LAK on r2SCAN geometries predicts that an O atom (bonded to 4 In; 3.09 Å from the defect) at interstitial H (charge -1; as H on metal; nearest metals In at 1.9 Å, In at 2.0 Å, In at 2.8 Å, In at 2.8 Å and In at 3.3 Å) in In₂O₃ (amorphous) (remark: such values missed their lab check; a learned potential made the glass; usually not the lowest form at this charge) has a ¹⁷O quadrupolar coupling constant C_Q of 1.00 MHz.

transition-state theory on ωB97M-V//r2SCAN+rVV10 predicts that methoxo(methyl)bis(methylcyclopentadienyl)hafnium adsorbed on a full inhibitor layer of acetylacetone (enol) (bound by Hacac + OH* → C5H7O2* + H2O; 3.3 per nm²) on a-HfO₂ with a surface OH coverage of 6.7 per nm² (1.19 nm² supercell, gas pressure 10 Pa) (remark: not checked against measurements; one patch of a glass that a learned potential made; with estimated vibrations) has a log₁₀ of the equilibrium fractional surface coverage of the undissociated molecule at 250 °C, reactions excluded of -7.5.

HSE06 on r2SCAN geometries predicts that an O atom (bonded to 1 Ga and 2 Zn at 1.83 to 1.92 Å) in amorphous oxide of Ga and Zn in the atomic ratio 1:5 (melt-quench model no. 2, without defects) (remark: such values missed their lab check; a learned potential made the glass) has a ¹⁷O quadrupolar coupling constant C_Q of 4.93 MHz.

r2SCAN-D4//rev-vdW-DF2 gives solid Ti(C4H9Se)2(C5H5)2 (C4H9Se has SMILES CC(C)(C)[Se-]) (molecular crystal, space group C2/c, 2 formula units per primitive cell, an ordered model of a disordered crystal) (remark: the same calculation in rev-vdW-DF2 missed its lab check on differences between like compounds; melting and decomposition are ignored; this method overstates metal-organics' vapor pressures, on average over tenfold) a log10 of the vapor pressure in Pa at 25 °C of -3.4, a log10 of the vapor pressure in Pa at 200 °C of 3.4, a log10 of the vapor pressure in Pa at 250 °C of 4.5, a log10 of the vapor pressure in Pa at 300 °C of 5.4 and a T_subl at p_sat = 1 Torr of 425 K.

ωB97M-V/SMD//B3LYP-D4 gives Si–Si scission by aqueous NH₄⁺/HF₂⁻ in Si(SiH₃)₂(OH)-SiH₃ (Si cluster model) (3 additional explicit water molecules, 1 M preassociated etchant, associative pathway) (remark: this method missed its lab check) a G(reactant complex) − G(separated reactants) at 25 °C of 25.4 kJ mol⁻¹, a ΔG of TS1 for Si-F bond formation at 25 °C with respect to the separate reactants of 62.7 kJ mol⁻¹, a G(adduct intermediate) − G(separated reactants) at 25 °C of 33.2 kJ mol⁻¹, a Gibbs energy ΔG of the second TS (silicon–silicon bond cleavage and hydrogen transfer) relative to the separate reactants at 25 °C of 87.5 kJ mol⁻¹ and a ΔG of the product complex vs. separated reactants (25 °C) of -74.7 kJ mol⁻¹.

ωB97M-V//r2SCAN+rVV10 predicts that Cl* on AlN(101̄0) (1 NH₂ per top-layer Al, 1 H per top-layer N) (coverage of 1.08 × 10¹⁴ cm⁻²) (remark: not checked against measurements) has an adsorption energy, negative when adsorption is favourable of -1.15 eV and an adsorption energy referenced to half a gas-phase Cl₂ molecule of 0.10 eV.

HSE06 gives an oxygen divacancy (VO–VO) in β-gallium oxide (space group C2/m) (3-fold Ga-coordinated O site (mean distance 1.91 Å) and 3-fold Ga-coordinated O site (mean distance 1.87 Å), total magnetic moment 0 μB for q = +2 and 1 μB for q = +1) (remark: one charge is never the lowest (negative U); from an extrapolated curve; such barriers missed their lab check, and real ones can be far lower) an E_b,n (classical, CC diagram, q = +2 before capture) of 0.05 eV and a ΔE_b for e⁻ capture (Marcus), initial charge state +2 of 0.05 eV.

rev-vdW-DF2 gives the band of the rock of CH3 bonded to N (the 2nd highest in wavenumber of 4 such; one mode per cell) at the reacting site after the step O-H* + SiMe2(NMe2)2 → O-SiMe2(NMe2)* + HNMe2 on low-cristobalite SiO₂(101) (single-silanol coverage: 4.9 nm⁻²) (1.6 nm² supercell) (remark: not checked against measurements; the product may have lower forms) an integrated IR absorption intensity per cell, polarised along the surface normal of 5.5 km/mol.